Calculated properties

The (N$_{\mathrm{O}}$–H$_{\mathrm{i}}$) defect complex in Hf1 O4 Si1 (I4$_1$/amd) (charge +1, spin 1/2, about C1 symmetry, nucleus: Hf with 7 O at 2.04 to 2.30 Å, 1 N at 2.23 Å and 1 H at 2.55 Å, 2.23 Å from the atom with the most spin) was studied in hybrid DFT (HSE06) (remark: this charge is never the stable one; the isotropic part lacks core polarization), where its principal component of A(¹⁷⁷Hf) with the smallest absolute value equals -14.7 MHz, its ¹⁷⁷Hf principal hyperfine coupling constant (middle by magnitude) equals -14.9 MHz and its hafnium-177 hyperfine interaction tensor eigenvalue farthest from zero equals -15.7 MHz.
Within PBE0-D3(BJ)//ωB97X-D3(BJ), the gas-phase dissociative ionization e⁻ + SnCl3(OH) → SnCl2(OH) + Cl⁺ + 2 e⁻ (remark: not checked against measurements) is found to have a thermochemical threshold at 0 K of 16.50 eV.
The point defect Cu$_{\mathrm{i}}$ in alpha-quartz SiO$_2$ (P3$_2$21) (lowest-energy structure taken separately for each charge) was studied in hybrid DFT (HSE06) (remark: a doubtful state; it may have changed its form; not checked against measurements), where its thermodynamic transition level ε(+1/-1) relative to the valence band maximum under +2% biaxial strain in the (001) plane equals 5.530 eV.
An In atom (bonded to 5 O; 3.55 Å from the defect) at interstitial H (charge -1; as a hydroxyl; nearest metals Zn at 2.5 Å, In at 2.6 Å, In at 2.7 Å, In at 3.4 Å and In at 3.6 Å) in amorphous mixed oxide of indium, gallium and zinc in the atomic proportions 10:1:1 was studied in LAK on r2SCAN geometries (remark: such values missed their lab check, which had only other elements; a learned potential made the glass; it may ionize in a larger cell; metals trap two of the electrons, and in HSE06 such forms are almost never as stable as charge +1; includes a lasting rearrangement of the glass), where its ¹¹⁵In C_Q equals -141 MHz.
An inhibitor layer of acetic acid (bound by AcOH + NH2* → C2H3O2* + NH3) on amorphous Si3N4 with 4.3 NH2 and 4.3 NH per nm² (1.16 nm² cell) was studied in HSE06-D3(BJ)//r2SCAN+rVV10 (remark: r2SCAN+rVV10 missed its lab check on layers' densities and losses; one patch of a glass that a learned potential made; the slab has a lower form), where its full-layer coverage, until sites run out or further molecules gain over 0.6 eV less than the first equals 4.3 molecules per nm².
SnO2 (P42/mnm) with S on 2.08% of the O sites (1.1×10²¹ cm⁻³) (periodic array of neutral dopants, at the undoped r2SCAN lattice, site symmetry m, no spin-orbit coupling) was studied in LAK on r2SCAN geometries (remark: not checked against measurements; another form is close in energy, and other methods may prefer it; the valence band edge is ill-defined), where its shift of the lowest VBM sublevel (doped − undoped) equals -0.117 eV, its spectral weight of the lowest VBM-derived level equals 71 %, its doping-induced shift of the second-lowest sublevel of the split valence band edge equals 0.313 eV and its spectral weight carried by the second-lowest component of the split valence band maximum equals 22 %.
Within RPBE on rescaled r2SCAN geometries, an unsupported (111) film with a thickness of 1.37 nm, made of Mo (Im-3m) (d = 15 ML, current parallel to [10-1], T = 300 K) (remark: not checked against measurements) is found to have a conductance per unit width in the ballistic limit (Fermi energy shifted by -0.2 eV) of 10.9 G₀/nm, a conductance per unit width in the ballistic limit (Fermi energy shifted by -0.1 eV) of 9.77 G₀/nm, a conductance per unit width in the ballistic limit (Fermi energy shifted by +0.1 eV) of 7.84 G₀/nm and a conductance per unit width in the ballistic limit (Fermi energy shifted by +0.2 eV) of 7.63 G₀/nm.
Ag on Rh's site in Rh (Fm-3m) was studied in r2SCAN + defect scattering theory, where its residual resistivity per atomic percent in the dilute limit equals 2.22 μΩ cm per at.%.
Within B3LYP-D4/C-PCM with 12 explicit outer waters, aqueous [PtCl2(OH)(H2O)]⁻ (square planar, singlet) is found to have an average platinum–chlorine bond length of 2.352 Å, a mean Pt–O(hydroxo) distance of 2.001 Å, a mean Pt–O(H2O) bond length of 2.089 Å, a total number of HBs donated to the outer solvating waters of 3 and a number of HOH···solute hydrogen bonds from the outer waters of 6.
A Ga atom (bonded to 4 O; 3.48 Å from the defect) at an O vacancy holding one H (charge +1; as H on metal; the missing O was bonded to 1 In and 3 Ga; nearest metals Ga at 2.0 Å, Ga at 2.3 Å, Ga at 2.4 Å, In at 2.5 Å and Ga at 3.7 Å) in amorphous InGaZnO4 was studied in HSE06 on r2SCAN geometries (remark: such values missed their lab check; a learned potential made the glass), where its ⁷¹Ga quadrupole coupling constant (C_Q) equals 18.2 MHz.
The reaction MoO2Cl2 → MoO2Cl* + Cl* at a full inhibitor layer of bis(dimethylamino)dimethylsilane (bound by SiMe2(NMe2)2 → SiC6H17N2* + ½ H2; 1.9 per nm²), less one molecule per cell, on bare Ru(0001) (1.57 nm² cell, gas at 10 Pa) was studied in transition-state theory on optB88-vdW//r2SCAN+rVV10 (remark: not checked against measurements; an upper limit; with estimated vibrations), where its lg of the reactive collision probability at the surface at 400 °C equals 0.0.
Diffusion of interstitial Cl in Al1 Co1 (Pm-3m) (p(Cl$_2$) = 1 bar, dilute-solution approximation, compound formation neglected) was studied in RPBE + harmonic transition-state theory on rescaled r2SCAN geometries and vibrations (remark: not checked against measurements; run without spin, though r2SCAN would give the crystal moments; the small cell strains the interstitial, raising its energy; the small cell strains the saddle, raising its energy), where its log₁₀ of the permeability Φ (atoms m⁻¹ s⁻¹) at 100 °C equals -81.5, its log₁₀ of the permeability Φ (atoms m⁻¹ s⁻¹) at 400 °C equals -37.3 and its log₁₀ of the permeability Φ (atoms m⁻¹ s⁻¹) at 800 °C equals -16.8.
the gas-phase dissociative ionization e⁻ + Al(CF3)Cl → AlCl⁺ + CF3 + 2 e⁻ was studied in B2GP-PLYP-D3(BJ)//ωB97X-D3(BJ) (remark: not checked against measurements), where its thermochemical threshold at 0 K equals 10.38 eV.
The reaction Co* + 2 Cl* + 2 CH4(g) → Co vacancy + Co(CH3)2(g) + 2 HCl(g) at a top Co atom (originally bonded to 5 Cl) on CoCl$_2$ (10-14) surface (surface area of 1.49 nm² per cell) was studied in RPBE//r2SCAN+rVV10 (remark: r2SCAN+rVV10 missed its lab check on which materials etch), where its ΔE$_{rxn}$ per atom removed (overall reaction) equals 4.70 eV.
Within hybrid DFT (HSE06), Fe on Si's site in zinc-blende SiGe (F-43m) (an ordered alloy, net spin 5 μB at charge -1 and 4 μB at charge -2) is found to have a (-1/-2) defect level above the top of the valence band of 0.88 eV and a (-1/-2) defect level below the bottom of the conduction band of 0.21 eV.
N on Si's site next to interstitial O in diamond cubic Si (Fd-3m) (charge -1, C1 symmetry) was studied in PBEsol at r2SCAN's lattice, where its mean bond length d_O–Si from the defect O to its 2 nearest Si atoms (64-atom host supercell, 1×1×1 k-mesh) equals 1.643 Å and its mean bond length d_N–Si from the defect N to its 3 nearest Si atoms (64-atom host supercell, 1×1×1 k-mesh) equals 1.813 Å.
Within DFT (PBEsol), antimony-doped zinc blende GaN, 8.33 at.% on the cation sublattice (fully relaxed, single Ga$_{44}$Sb$_4$N$_{48}$ SQS) (remark: the same calculation in HSE06 missed its lab check) is found to have a calculated bandgap (counting any defect levels) of 0.32 eV.
the reaction CHOH* → CH* + OH* on Pt(111) was studied in rev-vdW-DF2 (remark: not checked against measurements), where its reaction energy at infinite separation of the adsorbed species equals 0.23 eV.
Bis(ethylcyclopentadienyl)ruthenium adsorbed on a full inhibitor layer of CF3COOH (bound by CF3COOH → C2O2F3* + ½ H2; 5.6 per nm²) on bare TiN(100) (1.78 nm² cell) was studied in rev-vdW-DF2//r2SCAN+rVV10 (remark: not checked against measurements), where its non-dissociative adsorption energy (negative if bound) equals -0.69 eV.
Within LAK on r2SCAN geometries, a Ga atom (with a share of the trapped electrons; neighbours O at 1.82, 1.88 and 1.91 Å; nearest metal Zn at 2.57 Å; 1.77 Å from the defect) at an O vacancy (charge 0; the missing O was bonded to 2 Ga and 2 Zn; nearest metals Zn at 1.7 Å, Ga at 1.8 Å, Ga at 1.8 Å, Zn at 2.6 Å and Zn at 3.1 Å) in amorphous Ga-Zn oxide (Ga:Zn = 1:1) (remark: such values missed their lab check; a learned potential made the glass) is found to have a ⁷¹Ga quadrupole coupling constant (C_Q) of -11.3 MHz and a quadrupole asymmetry parameter η of 0.61.
wurtzite ZnO alloyed with Na and Ga at 16.7% and 16.7% of the cation sites, respectively (fully relaxed, single Zn$_{32}$Na$_8$Ga$_8$O$_{48}$ SQS) was studied in DFT-LDA (remark: not checked against measurements), where its a equals 3.237 Å and its cell length c equals 5.181 Å.
Within HSE06 ΔSCF, an In atom (bonded to 4 O at 1.95 to 2.19 Å; 3.0 Å from the defect's centre; 0.4 Å into the amorphous SiO2 from the interface) at an O vacancy with added F (charge +1; 1.3 Å into the amorphous InGaZnO4 from the interface) in a stack of amorphous SiO2 on amorphous InGaZnO4 (remark: atoms' shifts narrowly missed their lab check; one small model of the interface; includes a wider rearrangement of the stack; includes this model's interface dipole) is found to have an In 3d chemical shift from the average binding energy in the bulk-like region of the amorphous InGaZnO$_4$ in the absence of the defect of 0.97 eV.
Al interstitial in a-AlN (defect charge 0, ensemble average over cells) was studied in HSE06 on r2SCAN geometries (remark: not checked against measurements; a learned potential made the glass; charge or spin leaves the guest in some cells; an electronic state is unsure; a lower path may be missing), where its energy barrier to migrate 10 Å from the most stable site equals 3.56 eV.
Within hybrid DFT (HSE06), a Ga dangling bond back-bonded to three N atoms near the interface of SiO$_2$ on the polar faces of Al$_{0.25}$Ga$_{0.75}$N (0.5 Å into Al$_{0.25}$Ga$_{0.75}$N from its metal-face (0001) plane, which forms interface 1 with SiO$_2$) (remark: one site in one model; this method failed its lab check on Si and SiC) is found to have an effective U for charge state 0 of 0.51 eV.
Within hybrid DFT (HSE06), an O vacancy with two H inside, in amorphous InZnO (cation ratio In:Zn = 1:5) (remark: a learned potential made the glass; not checked against measurements; in r2SCAN it would probably ionise first at some sites; a larger cell would probably lower r2SCAN's barrier at most sites) is found to have a site-to-site standard deviation of the minimum single-hop activation energy for 2 M–H → H$_2$ (q = 0) of 0.25 eV.
Within RPBE//r2SCAN+rVV10, the etch reaction NiCl2(s) + 2 PF3(g) → NiCl2(PF3)2(g) of NiCl$_2$(s) (R-3m) (remark: only r2SCAN+rVV10 has a lab check's verdict) is found to have a ΔE$_{rxn}$ per atom removed (overall reaction) of -0.18 eV.
Within PBEsol + transition-state theory with r2SCAN vibrations, the point defect Li$_{\mathrm{i}}$ in Al1 Li1 (Fd-3m) (remark: the same calculation in r2SCAN missed its lab check on diffusion in compounds; the barrier is too low for transition-state theory) is found to have a log₁₀ of the defect's own diffusivity (cm²/s, not multiplied by defect concentration) at 300 °C of -3.8.
thermal ALD of TiAl on Al-terminated γ-TiAl(110) from TiCl4, then Al(N(CH3)2)3, then H2 (doses: 10 Pa for 2 s then 100 Pa for 10 s then 100 Pa for 10 s, with 5 s purges) was studied in a mean-field microkinetic model on r2SCAN+rVV10//rev-vdW-DF2 (worse than guessing on published processes) (remark: this model missed its lab check; saturation is unsure, as dense layers rebuild the surface; the slab's lower magnetic state isn't used; etching, with solid TiC favoured; that may be false, as this functional puts deposition too far uphill; the amount may depend on the film's assumed reach), where its net growth per cycle (GPC) of Al at 400 °C equals -7.5 atoms/nm² and its net growth per cycle (GPC) of Ti at 400 °C equals -7.5 atoms/nm².
An ordered monolayer of the sulfonic acid C12H26O3S (R-SO3H → RSO3* + H*, R = dodecyl, H* on a surface anion) on bare (101)-oriented anatase TiO$_2$ substrate (coverage 3.45 molecules nm⁻², 2 per surface cell) was studied in BEEF-vdW on rev-vdW-DF2 geometries (remark: not checked against measurements), where its monolayer formation energy per molecule from the uncoated substrate and the vapor (negative values favorable) equals -2.11 eV.
Within DFT-LDA, In/Sb co-substituted rutile TiO$_2$ (2 In and 2 Sb per 8 f.u., each replacing one Ti) (lowest arrangement found, stress-free, space group Cmmm, the ideal rutile cell's axes a ≤ b) (remark: the same calculation in r2SCAN+rVV10 missed its lab check; functionals disagree on whether it's polar; undoped rutile TiO2 comes out much too soft) is found to have a frequency of the a-polarised soft phonon of 239 cm-1, a soft-mode frequency along the b axis of 239 cm-1, a soft TO mode frequency for E ∥ c of 21 cm-1, a fractional soft-mode contribution to ε$_{ion}$ along a of 0.29, a soft-mode fraction of the ionic dielectric constant along b of 0.29 and a fraction of the c-axis ionic permittivity due to the soft mode of 0.99.
Within ωB97M-V/SMD//B3LYP-D4 with 12 explicit outer waters, the binding of C$_3$H$_2$O$_4$²⁻ to [Co(C$_3$H$_2$O$_4$)(H$_2$O)$_4$] in water to give [Co(C$_3$H$_2$O$_4$)$_2$(H$_2$O)$_2$]²⁻ and 2 H$_2$O (ligand, in any protonation state: malonate) (remark: this method missed its lab check; the method's mean absolute error on like measurements is 1.8 log units) is found to have a log K for binding at 25 °C of 3.8 and a standard Gibbs energy of reaction (Δ$_r$G°) at 25 °C of -21.6 kJ mol⁻¹.
a parallel bilayer of HfS2 on H-MoTe2 sliding from AbA BcA to AbA CaB stacking (sites lettered from the bottom, anions in capitals, strained to a common lattice) was studied in DFT-LDA (remark: not checked against measurements; rough, as the gap is nearly or fully closed; the LDA lacks long-range dispersion), where its interlayer binding energy (in AbA BcA stacking) equals 15.17 meV/Å².